Mo₄VSTe₉ (space group Cm) | GAM | density of states within about 0.4 eV of the Fermi level: 0.442 states/eV per atom
RhNi₅Cu₄ (space group P4/mmm) | LDA (remark: doubtful) | spin polarisation near the Fermi level: -12.81 %
Sc2FeCo3 (space group R-3m), -0.8% biaxial strain in the (0001) plane | MACE-MPA-0 (machine-learned potential) | energy relative to the unstrained cell: 1.197 meV/atom | mean in-plane stress, positive in tension: -1.760 GPa
CaTiO₃ (space group P4/mbm) | mBJ | median energy of the optical transitions: 6.849 eV
Ti2Nb3Co5 (space group P4/mmm) | PBEsol (remark: without LO-TO splitting) | highest zone-center phonon: 293 cm⁻¹
B₂PAs (space group P3m1), +2.4% biaxial strain in the (0001) plane | PBEsol | static dielectric constant: 9.6
Pb₂Cd₂SSe₃ (space group R3m) | HISS+SOC | calculated band gap: 1.23 eV
TlAgMnSnBr₆ (space group R3) | optPBE-vdW | calculated band gap: 1.56 eV
C₂₀H₈S₂ (space group P2₁/c) | HSE06+D3 | shortest distance from S to its first shell of neighbours: 1.758 Å | longest distance from S to its first shell of neighbours: 1.758 Å
TiZrO₄ (space group C2/m), +1.5% uniaxial strain along [001] | r2SCAN | volume: 13.4 Å³ per atom
MgCd₃Ta₂Pd₁₈ (space group I4mm) | r2SCAN | volume: 15.6 Å³ per atom
MnFe₃ (space group Pmma), +4.5% uniaxial strain along [100], other dimensions held | HSE06 | magnetic moment: 2.99 μB per atom
Ga₂AlB₂P₅ (space group R3m), R3m order with 36% unlike pairs | r2SCAN | calculated band gap: 0.98 eV
CsOsBr₆ (space group R3̄m), at 4 GPa | LDA (remark: doubtful: a missing or small moment may come from starting with too little spin, or none) | magnetic moment: 0.13 μB per atom
Pd₅Ag (space group C2/m), +2% biaxial strain in the (001) plane | HSE06 | density of states within about 0.2 eV of the Fermi level: 1.087 states/eV per atom
AgGaSe₂ (space group Ama2) | r2SCAN | density: 5.537 g/cm³ | mean distance to the nearest neighbour: 2.447 Å | lattice constant a: 8.360 Å | lattice constant b: 8.448 Å | lattice constant c: 11.40 Å; vs measured: AgGaSe2 (chalcopyrite, I-42d): density = 5.84 g/cm³ (X-ray)